First-principles data

crystal; symmetry; system; functional; surface formation energy [J m⁻²]
MgCd3S4; Pmn21, No. 31; (230) slab; r2SCAN; 0.5
MgPd2Al; P4/mmm, No. 123; (001) slab; r2SCAN; 1.5
Cu2In2Te3S; C2, No. 5; (20-1) slab; r2SCAN+rVV10; 0.5
Pt7SnSi2; I4/mmm, No. 139; (001) slab; r2SCAN; 1.5